Calculated properties

AlN in the flat-layer P6_3/mmc-type hexagonal structure (planarity imposed), with Be on 12.5% and Ge on 12.5% of cation sites, stress-free, one quasi-random Al36Be6Ge6N48 cell; r2SCAN+rVV10 (remark: not checked against measurements); ΔE relative to wurtzite 291.9 meV per formula unit
GaN in the flat-layer P6_3/mmc-type hexagonal structure (planarity imposed), with Be on 25% and Zr on 25% of cation sites, stress-free, one quasi-random Ga24Be12Zr12N48 cell; DFT (LDA) (remark: not checked against measurements); ΔE relative to wurtzite 212.3 meV per formula unit
GaN in the flat-layer P6_3/mmc-type hexagonal structure (planarity imposed), with Mg on 16.7% and Sn on 16.7% of cation sites, stress-free, one quasi-random Ga32Mg8Sn8N48 cell; r2SCAN+rVV10 (remark: not checked against measurements); ΔE relative to wurtzite 344.2 meV per formula unit
cubic rocksalt (B1) ZnO doped with germanium on 4.17% of the cation sites, charge-balanced by vacancies on 4.17% of the cation sites, stress-free, one quasi-random Zn44Ge2O48 cell; r2SCAN+rVV10 (remark: this method missed its lab check); ΔE relative to wurtzite 89.0 meV per formula unit